{"compound": "rhombohedral Rh2S3", "space_group": "R-3c, no. 167", "system": "temperature: 300", "method": "Boltzmann equation in PET-MAD, on a structure that the potential relaxed and DFT didn't", "mean phonon thermal conductivity κ_ph at 300 K from the Peierls-Boltzmann equation with a learned interatomic potential [W/m·K]": 22.62, "κ_ph at 300 K along the most thermally conductive direction, from the BTE using a machine learning potential (MLP) [W/m·K]": 23.18, "smallest principal value of the MLIP-based BTE lattice thermal conductivity tensor at 300 K [W/m·K]": 21.5, "lattice thermal conductivity anisotropy ratio κ_max/κ_min at 300 K (BTE, machine-learned potential)": 1.08, "isotopically pure mean κ_L at 300 K (MLIP, BTE) [W/m·K]": 22.75, "mean frequency-normalised phonon linewidth at 300 K from MLIP-based Boltzmann transport [%]": 0.5}